1. clean Si(111)-2×2 adatom surface, reaction H2Se(g) → SeH* + H* (dissociative adsorption; SeH goes to the Si adatom and H to the Si rest atom) at an adatom and the nearest rest atom (bare Si and bare Si), 1.54 nm² cell: r2SCAN+rVV10 length of the new Se-Si bond in the product 2.30 Å, length of the new H-Si bond in the product 1.49 Å